Simulation summary

Calculations on Pb2ZnBeSbPAs2 [No. 1] with optB86b-vdW (remark: doubtful: it includes the strain energy of another functional's geometry) yield an enthalpy of mixing ΔH_mix from the P1 end members BeZnPb2P2As2 and BeZnPb2Sb2As2 of 9.815 meV per atom.